{"compound": "Li2UN2", "space_group": "P-3m1", "system": "(11-20) surface, 3.4 Å film", "method": "GGA-PBEsol", "average nearest-neighbour interatomic distance [Å]": 2.007, "height difference between the highest and lowest nuclei in the film [Å]": 2.055, "minimum nearest-neighbour distance [Å]": 1.982}
{"compound": "PtHf₂Si₂", "space_group": "P4/mbm", "system": "(1 0 0) surface plane, 9.5 Å film", "method": "GGA-PBEsol", "surface energy γ [J/m2]": 2.16}
{"compound": "In₂ZnCu₂Se₄S", "space_group": "Cm", "method": "MACE-MPA-0 (machine-learned potential)", "mean atomic volume [Å³/atom]": 24.4}
{"compound": "Pd4Au3Sn", "space_group": "I4/mmm", "system": "(100) surface, 10.4 Å film", "method": "rev-vdW-DF2", "mean density of states in a window of roughly ±0.2 eV centred on EF [states/eV per atom]": 0.347}